Formula  Space group  Case  Method  Remark  Result  lab value
(101̄0)-oriented trigonal Pb₃S₂Se surface  P3̄m1, no. 164  14.6 Å thick layer  PBEsol  -  mean distance to the nearest neighbour 2.801 Å; distance between the film's outermost nuclei 13.16 Å; shortest distance between two atoms 2.657 Å  -
delta-GaSe  -  atomically thin sheet, 2 monolayers  rev-vdW-DF2  -  electron affinity 4.33 eV  GaSe (phase not stated): electron affinity = 3.35 eV
(001)-oriented monoclinic AlTaO₄ surface  C2/m, no. 12  6.1 Å thick layer  MACE-MPA-0 (machine-learned potential)  -  surface energy 0.74 J/m2  -
YOI  -  atomically thin sheet  PBEsol  -  calculated widest gap near the Fermi level 3.464 eV; calculated gap between filled and empty levels 3.464 eV  -
monoclinic PtSSe  C2/m, no. 12  atomically thin sheet, 3 monolayers  optB86b-vdW  -  electron affinity 4.97 eV  -
(010)-oriented orthorhombic SnS surface  Pnma, no. 62  4.0 Å thick layer  PBE  -  mean distance to the nearest neighbour 2.556 Å; distance between the film's outermost nuclei 1.805 Å; shortest distance between two atoms 2.556 Å  -
(112̄0)-oriented rhombohedral CdHgAsI surface  R3m, no. 160  4.6 Å thick layer  PBEsol  -  calculated smallest direct gap 2.408 eV  -
monoclinic ordered ScTa₀.₅Nb₀.₅O₄  P2, no. 3  -  r2SCAN  doubtful: it includes the strain energy of another functional's geometry  formation energy -3.46 eV/atom  -
(100)-oriented orthorhombic TaMo₂ surface  Fmmm, no. 69  7.9 Å thick layer  PBEsol  -  surface energy 3.63 J/m2  -
SnGe  R-3m  (0001) surface, 21.2 Å film, hydrogen-capped  PBEsol  -  surface energy relative to the bulk and H2 molecules 0.425 J/m²  -
monoclinic MoSSe  Cm, no. 8  atomically thin sheet, layer count 1  r2SCAN+D3(BJ)  doubtful  ionization potential 5.63 eV  -
monoclinic ordered Ge₀.₅Si₀.₅O₂  P2₁, no. 4  neutral interstitial F atom (Fᵢ), 24-atom simulation cell  PBE  -  net spin moment of the cell 1 μB; largest spin moment on one atom 0.509 μB  -